Computed values

Compound, Symmetry, Functional, Wavelength (dip in reflectance) [nm], Reflectance (dip in reflectance) [%]
CoGe4, I4/mmm, DFT-r2SCAN, 630, 51